Calculated properties

Calculations on AgNiCu₂Al₄ in Pmmm ((001) in-plane biaxial strain of +4.5%) with GGA-PBEsol yield a D(E) averaged from about 0.2 eV below to about 0.2 eV above E_F of 0.254 states/eV per atom. With GGA-PBEsol, we obtain for SrIn₂ in P6/mmm (remark: doubtful: it relaxed to a cell whose proportions differ from the given one's by over 8%) a D(E) averaged from about 0.2 eV below to about 0.2 eV above E_F of 0.516 states/eV per atom and a Fermi velocity averaged over the Fermi surface of 7.200 10⁵ m/s. With RPBE, we obtain for 1T-RhTe2 in P-3m1 a D(E) averaged from about 0.2 eV below to about 0.2 eV above E_F of 0.598 states/eV per atom and a Fermi velocity averaged over the Fermi surface of 5.349 10⁵ m/s. Calculations on Sc₃PbC in Pm3̄m with GGA-PBE yield a D(E) averaged from about 0.2 eV below to about 0.2 eV above E_F of 0.526 states/eV per atom, a VRH shear modulus G of 76.41 GPa, a modulus of elasticity (Hill average) of 181.5 GPa, an elastic stiffness coefficient c11 of 209.1 GPa, an elastic stiffness coefficient c12 of 40.83 GPa and an elastic stiffness coefficient c44 of 71.66 GPa. With GGA-PBEsol, we obtain for MnP-type PtGe in Pnma a D(E) averaged from about 0.2 eV below to about 0.2 eV above E_F of 0.245 states/eV per atom. Calculations on Sn₃SSe₅ in P3m1 (cell parameters taken from Pt₃SSe₅) with LDA yield a D(E) averaged from about 0.2 eV below to about 0.2 eV above E_F of 0.274 states/eV per atom. Calculations on purple gold (AuAl₂) (cell parameters taken from AuGa₂) with r2SCAN+D3(BJ) yield a D(E) averaged from about 0.2 eV below to about 0.2 eV above E_F of 0.298 states/eV per atom, a Fermi velocity averaged over the Fermi surface of 11.24 10⁵ m/s, a VRH shear modulus G of 43.98 GPa, a modulus of elasticity (Hill average) of 115.1 GPa, an elastic stiffness coefficient c11 of 141.1 GPa and an elastic stiffness coefficient c12 of 79.69 GPa. With LAK, we obtain for HfVO₄ in P4/mmm a D(E) averaged from about 0.2 eV below to about 0.2 eV above E_F of 0.091 states/eV per atom, a degree of spin polarisation around E_F of 99.35 % and a maximum local spin moment of 1.103 μ_B. Calculations on AuIn in Imma with vdW-DF-C09 yield a D(E) averaged from about 0.2 eV below to about 0.2 eV above E_F of 0.321 states/eV per atom and a Fermi velocity averaged over the Fermi surface of 10.26 10⁵ m/s. Calculations on Nb₄Te₃ in R3̄m (cell parameters taken from Bi₄Te₃) with optB88-vdW (remark: doubtful) yield a D(E) averaged from about 0.2 eV below to about 0.2 eV above E_F of 0.931 states/eV per atom. Calculations on Zr₄CN₃ in Pm3̄m ((001) in-plane biaxial strain of +1.2%) with r2SCAN+D3(BJ)-ATM+SOC yield a D(E) averaged from about 0.2 eV below to about 0.2 eV above E_F of 0.283 states/eV per atom. Calculations on MoReS₄ in P6̄m2 with vdW-DF-cx yield a D(E) averaged from about 0.2 eV below to about 0.2 eV above E_F of 0.613 states/eV per atom. With GGA-PBE, we obtain for SrBeTiPb₂ in P4/nmm ((001) in-plane biaxial strain of +0.75%) (remark: doubtful) a D(E) averaged from about 0.2 eV below to about 0.2 eV above E_F of 1.040 states/eV per atom, a maximum local spin moment of 0.001 μ_B, a strain energy of 13.44 meV/atom, a ⟨σ_∥⟩ (tension positive) of 1.211 GPa and a degree of spin polarisation around E_F of -5.13 %. Calculations on HfZr₂Se₆ in Immm with LDA (remark: doubtful) yield a D(E) averaged from about 0.2 eV below to about 0.2 eV above E_F of 0.390 states/eV per atom. With WC, we obtain for ordered Si₀.₅Sn₀.₅ in Pm3̄m (remark: doubtful) a D(E) averaged from about 0.2 eV below to about 0.2 eV above E_F of 0.535 states/eV per atom. With WC, we obtain for ZrCu2Al in Fm-3m (on the lattice of ZrCu2Cd) a D(E) averaged from about 0.2 eV below to about 0.2 eV above E_F of 0.334 states/eV per atom and a Fermi velocity averaged over the Fermi surface of 6.887 10⁵ m/s. With GGA-PBE, we obtain for Sn₂FeTaO₆ in P4/mmm a D(E) averaged from about 0.2 eV below to about 0.2 eV above E_F of 0.341 states/eV per atom, a degree of spin polarisation around E_F of -55.77 % and a maximum local spin moment of 2.890 μ_B. With r²SCAN, we obtain for CdCrS2 in R3m a D(E) averaged from about 0.2 eV below to about 0.2 eV above E_F of 0.490 states/eV per atom, a Fermi velocity averaged over the Fermi surface of 2.946 10⁵ m/s, a degree of spin polarisation around E_F of 100 % and a maximum local spin moment of 3.663 μ_B. With GGA-PBEsol, we obtain for γ-Nb4N3 in I4/mmm a D(E) averaged from about 0.2 eV below to about 0.2 eV above E_F of 0.403 states/eV per atom. With PBE+D3, we obtain for CaAg in Cmcm ((001) in-plane biaxial strain of -0.5%) a D(E) averaged from about 0.2 eV below to about 0.2 eV above E_F of 0.585 states/eV per atom and a Fermi velocity averaged over the Fermi surface of 5.607 10⁵ m/s. Calculations on rock-salt NbC ((001) in-plane biaxial strain of +2.4%) with optB88-vdW yield a D(E) averaged from about 0.2 eV below to about 0.2 eV above E_F of 0.403 states/eV per atom, a Fermi velocity averaged over the Fermi surface of 7.520 10⁵ m/s, a strain energy of 27.14 meV/atom and a ⟨σ_∥⟩ (tension positive) of 14.99 GPa. With WC, we obtain for Ti₂AlN₃ in P3̄m1 a D(E) averaged from about 0.2 eV below to about 0.2 eV above E_F of 0.262 states/eV per atom. With LDA, we obtain for NiAs-type ScTe ((0001)-plane biaxial strain: +3%, cell clamped out of plane) a D(E) averaged from about 0.2 eV below to about 0.2 eV above E_F of 0.833 states/eV per atom. With TPSS, we obtain for Ba3Zr3Sn2C2 in P-4m2 a D(E) averaged from about 0.2 eV below to about 0.2 eV above E_F of 0.608 states/eV per atom. With PW91, we obtain for L12 Ni₃Ge (remark: doubtful) a D(E) averaged from about 0.2 eV below to about 0.2 eV above E_F of 0.474 states/eV per atom. With GGA-PBE, we obtain for ordered CdS₀.₇₅Se₀.₂₅ in C2/m ((001) in-plane biaxial strain of -1.5%) a D(E) averaged from about 0.2 eV below to about 0.2 eV above E_F of 0.061 states/eV per atom, a strain energy of 4.173 meV/atom and a ⟨σ_∥⟩ (tension positive) of -1.900 GPa. With GGA-PBEsol, we obtain for HgPbBi₂ in P4/mmm a D(E) averaged from about 0.2 eV below to about 0.2 eV above E_F of 0.527 states/eV per atom and a Fermi velocity averaged over the Fermi surface of 9.798 10⁵ m/s. In experiments on Fe0.5Co0.5 (B2, Pm-3m), the ordered moment is 3 μB (for Fe, ordered alloy, approximate value, polarised neutron diffraction). Calculations on CoFe in P4/mmm with BLYP yield a D(E) averaged from about 0.2 eV below to about 0.2 eV above E_F of 1.050 states/eV per atom, a degree of spin polarisation around E_F of -48.81 % and a maximum local spin moment of 2.387 μ_B. With LDA, we obtain for MnCuTi2O6 in R3 a D(E) averaged from about 0.2 eV below to about 0.2 eV above E_F of 0.295 states/eV per atom, a degree of spin polarisation around E_F of 99.11 % and a maximum local spin moment of 3.657 μ_B. Calculations on rock-salt InSb (uniaxial strain ε = -0.5% along [111]) with GGA-PBEsol (remark: doubtful: the k-mesh, or the interpolation on it, may be too coarse) yield a D(E) averaged from about 0.2 eV below to about 0.2 eV above E_F of 0.618 states/eV per atom and a Fermi velocity averaged over the Fermi surface of 10.11 10⁵ m/s. Calculations on MnPtNi₆ in Pmm2 (cell parameters taken from MnCoNi₆) with revPBE yield a D(E) averaged from about 0.2 eV below to about 0.2 eV above E_F of 1.318 states/eV per atom, a degree of spin polarisation around E_F of -47.09 % and a maximum local spin moment of 3.117 μ_B. Calculations on FeMnSSe in R3m ((101̄0) in-plane biaxial strain of -2.4%) with GGA-PBEsol yield a D(E) averaged from about 0.2 eV below to about 0.2 eV above E_F of 0.528 states/eV per atom, a Fermi velocity averaged over the Fermi surface of 3.045 10⁵ m/s, a degree of spin polarisation around E_F of 36.21 %, a maximum local spin moment of 3.260 μ_B, a strain energy of 9.571 meV/atom and a ⟨σ_∥⟩ (tension positive) of -4.433 GPa.